Calculated properties

1. clean Ru(0001), tris(acetylacetonato)ruthenium adsorbed on a full inhibitor layer of (dimethylamino)trimethylsilane (bound by SiMe3(NMe2) → SiC5H14N* + ½ H2; 1.9 per nm²), 1.57 nm² supercell: transition-state theory on r2SCAN+rVV10 (remark: not checked against measurements; with estimated vibrations) Arrhenius activation energy of molecular desorption at 250 °C 0.80 eV, log10(ν$_{des}$ / s⁻¹) for desorption of the intact molecule at 250 °C 19.6, 150 °C rate constant for desorption as the intact molecule, as log10(k/s⁻¹) 10.1, 250 °C rate constant for desorption as the intact molecule, as log10(k/s⁻¹) 11.9
2. amorphous HfO$_{2}$ with no terminating surface groups, tricarbonyl(trimethylenemethane)ruthenium adsorbed on a full inhibitor layer of (dimethylamino)trimethylsilane (bound by SiMe3(NMe2) → SiC3H9* + C2H6N*; 0.8 per nm²), 1.19 nm² supercell: transition-state theory on ωB97M-V//r2SCAN+rVV10 (remark: not checked against measurements; one patch of a glass that a learned potential made; with estimated vibrations) Arrhenius activation energy of molecular desorption at 250 °C 1.00 eV, 150 °C rate constant for desorption as the intact molecule, as log10(k/s⁻¹) 5.9, 250 °C rate constant for desorption as the intact molecule, as log10(k/s⁻¹) 8.2, 350 °C rate constant for desorption as the intact molecule, as log10(k/s⁻¹) 9.7
3. methylated amorphous SiO$_{2}$ as a model for SiOCH, with 2.8 Si–CH$_{3}$ nm⁻² and 1.4 OH nm⁻², bis(cyclopentadienyl)nickel adsorbed, 1.45 nm² supercell: transition-state theory on optB88-vdW//r2SCAN+rVV10 (remark: not checked against measurements; one patch of a glass that a learned potential made; the slab may have a lower form) Arrhenius activation energy of molecular desorption at 250 °C 0.67 eV, 150 °C rate constant for desorption as the intact molecule, as log10(k/s⁻¹) 8.4, 250 °C rate constant for desorption as the intact molecule, as log10(k/s⁻¹) 9.9, 350 °C rate constant for desorption as the intact molecule, as log10(k/s⁻¹) 11.0, 450 °C rate constant for desorption as the intact molecule, as log10(k/s⁻¹) 11.7
4. bare W(110), H2 adsorbed on a full inhibitor layer of 2,2,6,6-tetramethyl-3,5-heptanedione (enol) (bound by Hthd → C11H19O2* + ½ H2; 1.3 per nm²), 1.48 nm² cell: transition-state theory on optB88-vdW//r2SCAN+rVV10 (remark: r2SCAN+rVV10 missed its lab check on layers' densities and losses) Arrhenius activation energy of molecular desorption at 250 °C 0.04 eV, 150 °C rate constant for desorption as the intact molecule, as log10(k/s⁻¹) 11.8, 250 °C rate constant for desorption as the intact molecule, as log10(k/s⁻¹) 12.0, 350 °C rate constant for desorption as the intact molecule, as log10(k/s⁻¹) 12.0, 450 °C rate constant for desorption as the intact molecule, as log10(k/s⁻¹) 12.0
5. pristine (100) surface of TiN, tris(methylcyclopentadienyl)yttrium adsorbed on a full inhibitor layer of aniline (bound by aniline → C6H6N* + ½ H2; 4.5 per nm²), less one molecule per cell,, 1.78 nm² supercell: transition-state theory on r2SCAN+rVV10 (remark: not checked against measurements; with estimated vibrations) Arrhenius activation energy of molecular desorption at 250 °C 0.69 eV, log10(ν$_{des}$ / s⁻¹) for desorption of the intact molecule at 250 °C 18.2, 150 °C rate constant for desorption as the intact molecule, as log10(k/s⁻¹) 9.9, 250 °C rate constant for desorption as the intact molecule, as log10(k/s⁻¹) 11.5, 350 °C rate constant for desorption as the intact molecule, as log10(k/s⁻¹) 12.6
6. amorphous Si3N4 with 4.3 NH2 and 4.3 NH per nm², Si(NCO)4 adsorbed, 1.16 nm² cell: transition-state theory on r2SCAN+rVV10 (remark: not checked against measurements; one patch of a glass that a learned potential made; the slab has a lower form) Arrhenius activation energy of molecular desorption at 250 °C 0.88 eV, log10(ν$_{des}$ / s⁻¹) for desorption of the intact molecule at 250 °C 19.4, 150 °C rate constant for desorption as the intact molecule, as log10(k/s⁻¹) 9.0, 250 °C rate constant for desorption as the intact molecule, as log10(k/s⁻¹) 11.0, 350 °C rate constant for desorption as the intact molecule, as log10(k/s⁻¹) 12.3